1. low-density amorphous InGaZnO₄ (4.75 g/cm³), Ga atom (bonded to 4 O; 3.67 Å from the defect) at an O vacancy (charge 0; the missing O was bonded to 3 In and 1 Ga; nearest metals In at 2.0 Å, Ga at 2.0 Å, In at 2.2 Å, In at 2.5 Å and Zn at 3.5 Å): r²SCAN (remark: such values missed their lab check; a learned potential made the glass; the sign means little, as η is near 1) C_Q (e²qQ/h) of ⁷¹Ga 23.3 MHz, quadrupolar asymmetry parameter η_Q 0.92